Task: estimate the a collision-limit estimate on r2SCAN-D4//PBE0-D3(BJ) result for the gas-phase reaction Sc(EtCp)3 → Sc(EtCp)2 + EtCp (remark: not checked against measurements).
Answer: log10 of an upper bound on the high-pressure rate constant in s⁻¹ (200 °C) -9.3, log10 of an upper bound on the high-pressure rate constant in s⁻¹ (300 °C) -4.0 and log10 of an upper bound on the high-pressure rate constant in s⁻¹ (400 °C) -0.3

Task: estimate the r2SCAN ΔSCF on r2SCAN+rVV10 geometries result for a surface Mo atom (bonded to 2 O, H and 10 Mo; 1.1 Å below the adsorbate-free surface's top heavy atom) beside reacted SiHMe3 (split into C3H9Si (on O) and H (on Mo)) on Mo(110)-(2×1) with 0.5 ML of O in threefold hollow sites (at a coverage of 0.89/nm²) (remark: its lab check passed, but had no case like this; other products may be lower).
Answer: core-level Mo 3d5/2 binding energy (from the Fermi level, calibrated to one measured line) 228.30 eV, core-level Mo 3d5/2 binding-energy shift (relative to the substrate's own line) 0.41 eV, initial-state part of the Mo 3d5/2 shift (relative to the substrate's own line) 0.53 eV and final-state (screening) part of the Mo 3d5/2 shift (relative to the substrate's own line) -0.12 eV

Task: estimate the r2SCAN ΔSCF on r2SCAN+rVV10 geometries result for a C atom (bonded to H and 2 C; one of 2 alike) of gaseous cyclohexene (isolated molecule).
Answer: core-level C 1s binding energy (from the vacuum level, calibrated to one measured line) 289.99 eV, core-level C 1s binding-energy shift (relative to C bonded to 4 H in gaseous CH4) -0.85 eV, initial-state part of the C 1s shift (relative to C bonded to 4 H in gaseous CH4) 0.33 eV and final-state (screening) part of the C 1s shift (relative to C bonded to 4 H in gaseous CH4) -1.18 eV

Q: What does harmonic transition-state theory on optB88-vdW//rev-vdW-DF2 give for the NH3* + Cl* -> NH2* + HCl* step on the Si-terminated CoSi2(111) slab (remark: the same calculation in rev-vdW-DF2 missed its lab check on barriers)?
A: The log10 of the backward rate constant in s⁻¹ (300 °C, per site at unit coverages) is 10.0.

Task: estimate the LAK + Boltzmann transport with a constant mean free path result for cubic Ti2Rh6B (#225) (r2SCAN-optimized geometry) (remark: the same calculation in r2SCAN missed its lab check).
Answer: apparent carrier density from the size of the mean Hall coefficient at 295 K 49.7 ×10²² cm⁻³ and Hall mobility at 295 K per nm of mean free path 0.114 cm²/(V s)

Task: estimate the B3LYP-D4/C-PCM with no outer waters result for the aqueous [WO2Cl2(H2O)2] complex (S = 0 state in a distorted octahedral environment).
Answer: highest harmonic wavenumber 3814 cm-1

Q: What does HSE06 ΔSCF on r2SCAN+rVV10 geometries give for an O atom (bonded to H and C, and to Hf of the surface; donating an H bond to O) of intact adsorbed acetylacetone (enol) on clean monoclinic HfO2(001) surface (at a coverage of 0.95/nm²) (remark: its lab check passed, but had no case like this; the surface is metastable, as it has a lower form; at best metastable, as a reacted form is lower; a bond of the surface opens)?
A: The core-level O 1s binding energy (from the vacuum level of the adsorbate-free surface, calibrated to one measured line) is 538.48 eV and the core-level O 1s binding-energy shift (relative to the substrate's own line) is 2.44 eV.

Q: What does LAK on r2SCAN geometries give for an O atom (bonded to 1 In, 1 Ga and 1 Zn; 3.69 Å from the defect) at an O vacancy (charge +2; the missing O was bonded to 1 In, 2 Ga and 1 Zn; nearest metals Zn at 2.0 Å, In at 2.1 Å, Ga at 2.2 Å, Ga at 2.3 Å and In at 3.7 Å) in amorphous In-Ga-Zn-O (In:Ga:Zn = 3:1:2) (remark: such values missed their lab check; a learned potential made the glass; includes a lasting rearrangement of the glass)?
A: The quadrupole coupling C_Q of ¹⁷O is 4.00 MHz.

Q: What does r2SCAN+rVV10 give for F adsorbed on clean Ir(111), coverage 1.3 nm⁻² (0.76 nm² surface cell)?
A: The mean Bader charge (added F bonded to 1 Ir) is -0.59 e and the mean F-Ir bond length (added F bonded to 1 Ir) is 1.942 Å.

Q: What does rev-vdW-DF2 give for the reaction Ru(C2H5)Cp(CO)2* + O* → Ru(CH3CH)Cp(CO)2* + OH* on Ru(10-11) (remark: this method puts whole depositions too far uphill)?
A: The reaction energy (each species adsorbed separately) is -0.73 eV.

Q: What does r2SCAN on HSE06 geometries give for Li on Ga's site in wurtzite GaN (P63mc) (charge +1, spin 3/2, about Cs symmetry, nucleus: Ga with 4 N at 1.92 to 1.96 Å, 3.84 Å from the atom with the most spin, mean of 3 alike) (remark: a lower, rearranged state exists; the ground state is unsure; the isotropic part lacks core polarization; in a test radical the isotropic part was over 25% off the all-electron value)?
A: The isotropic ⁶⁹Ga hyperfine coupling a is -19.0 MHz and the axial ⁶⁹Ga hyperfine coupling b (A∥ = a + 2b) is 0.71 MHz.

Q: What does r2SCAN on HSE06 geometries give for Zn on the Ga site (Zn_Ga) in monoclinic IGZO (InGaZnO4) (#10) (Ga and Zn ordered in rows, charge 0, spin 1/2, about Cs symmetry, nucleus: In with 6 O at 2.15 to 2.25 Å, 3.15 Å from the atom with the most spin) (remark: the isotropic part lacks core polarization)?
A: The isotropic ¹¹⁵In hyperfine coupling a is -18.7 MHz and the axial ¹¹⁵In hyperfine coupling b (A∥ = a + 2b) is -0.34 MHz.

Q: What does HSE06 ΔSCF on r2SCAN geometries give for the O atom (of those within 4 Å) whose 1s level changes most at interstitial H (charge -1) in amorphous In-Ga-Zn-O (In:Ga:Zn = 3:1:1) (remark: not checked against measurements; a learned potential made the glass; without the cell's charged background, about 0.2 eV higher per unit of positive charge; most sites include a lasting rearrangement of the glass; most sites probably have a lower form)?
A: The core-level O 1s binding-energy shift (relative to its element's mean in the defect-free film, mean over 16 sites) is -0.40 eV, the core-level O 1s binding-energy shift (relative to its element's mean in the defect-free film, lowest of 16 sites) is -0.92 eV and the core-level O 1s binding-energy shift (relative to its element's mean in the defect-free film, highest of 16 sites) is 0.72 eV.

Task: estimate the LAK on r2SCAN geometries result for an O atom (bonded to 1 In, 1 Ga and 1 Zn at 1.87 to 2.22 Å) in amorphous In-Ga-Zn-O (In:Ga:Zn = 2:1:3) (quenched, defect-free, sample ID 2) (remark: such values missed their lab check; a learned potential made the glass).
Answer: quadrupole coupling C_Q of ¹⁷O 4.05 MHz

Q: What does ωB97X-D3(BJ) give for the transition structure for WO(OH)2Cl2 formation by gas-phase addition of H2O to WO2Cl2 (singlet pathway)?
A: The H-O distance (breaking bond) is 1.24 Å, the H-O Mayer bond order (breaking bond) is 0.42, the W-O distance (forming bond) is 2.11 Å, the W-O Mayer bond order (forming bond) is 0.65, the H-O distance (forming bond) is 1.21 Å and the H-O Mayer bond order (forming bond) is 0.47.

Q: What does rev-vdW-DF2//r2SCAN+rVV10 give for RuCp2 adsorbed on Si(111), with one H on each top Si atom (coverage 0.87 × 10¹⁴ cm⁻², molecular state) (remark: not checked against measurements)?
A: The adsorption energy (negative if bound) is -0.39 eV.

Task: estimate the HSE06 (relaxed in HSE06) result for interstitial Cl in amorphous In-Ga-Zn-O with an In:Ga:Zn atomic ratio of 4:2:3 (site where the -1 charge state is a chloride anion, Cl coordinated to one Zn at 2.39 Å and two In at 2.78 and 2.82 Å, EF at the conduction band edge, with respect to 1/2 Cl2) (remark: a learned potential made the glass; not checked against measurements; one site in one model).
Answer: formation energy (charge -1) -1.33 eV

Q: What does r²SCAN give for a substitutional Er impurity at the Cu site in cuprite Cu2O?
A: The distance from the Er atom to its nearest neighbour, O (charge +2) is 2.11 Å, the displacement of the Er atom from the lattice site (charge +2) is 1.13 Å, the distance from the Er atom to its nearest neighbour, O (charge +1) is 2.12 Å, the displacement of the Er atom from the lattice site (charge +1) is 1.09 Å, the distance from the Er atom to its nearest neighbour, O (charge 0) is 2.12 Å and the displacement of the Er atom from the lattice site (charge 0) is 1.07 Å.

Task: estimate the vdW-DF2 result for adsorbed Si2H6 on clean Pnma NiSi(010), with b the shortest cell edge (coverage 0.89 × 10¹⁴ cm⁻², molecular state) (remark: the thin slab distorts; the surface is metastable, as it has a lower form; at best metastable, as a reacted form is lower in r2SCAN+rVV10).
Answer: shortest bond from adsorbate Si to surface Ni 2.33 Å

Task: estimate the detailed balance with unit sticking on r2SCAN+rVV10//rev-vdW-DF2 result for CF3CHO adsorbed on Rh(111) (remark: the same calculation in rev-vdW-DF2 missed its lab check on binding energies; the slab's lower magnetic state isn't used).
Answer: log10 of the desorption rate constant in s⁻¹ (200 °C) 1.5, log10 of the desorption rate constant in s⁻¹ (300 °C) 4.4 and log10 of the desorption rate constant in s⁻¹ (400 °C) 6.4

Task: estimate the HSE06-D3(BJ)//r2SCAN+rVV10 result for the ligand transfer F* + SiCl4 → Cl* + SiFCl3, which hands Cl to a top Al atom (originally bonded to 3 O and 3 F; already with 1 Cl in place of as many F) on fluorinated α-Al2O3(0001), θ(F) = 15.3 nm⁻² (1.37 nm² surface cell) (remark: not checked against measurements; a surface atom is also pulled from its site).
Answer: reaction energy (from the separated reactants to the adsorbed products, before desorption) 1.45 eV

Task: estimate the a collision-limit estimate on CCSD(T)//PBE0-D3(BJ) result for the gas-phase reaction TeCl(OSiMe3) → TeCl + OSiMe3 (remark: not checked against measurements; spin-orbit coupling is treated only roughly).
Answer: log10 of an upper bound on the high-pressure rate constant in s⁻¹ (200 °C) -12.9, log10 of an upper bound on the high-pressure rate constant in s⁻¹ (300 °C) -7.5 and log10 of an upper bound on the high-pressure rate constant in s⁻¹ (400 °C) -3.6

Q: What does ωB97M-V/SMD//B3LYP-D4 give for the fifth intermediate in the aqueous cleavage of the Si-N bond of SiH(NH2)2-NHSiH3 (a cluster model of hydrogen-rich nitride or polysilazane) by acid hydrolysis with H3O⁺ (3 further explicit waters, etchant at 1 mol/L, associative path; at this point: adduct)?
A: The Si-N Wiberg bond order (bond to the leaving group) is 0.42, the intrinsic atomic orbital charge on the central Si is 1.53 e and the intrinsic atomic orbital charge on the leaving N is -0.94 e.

Task: estimate the ωB97M-V//ωB97X-D3(BJ) result for gaseous n-C6H14 (name: hexane).
Answer: change in the cation's energy on relaxing from the neutral's geometry -0.87 eV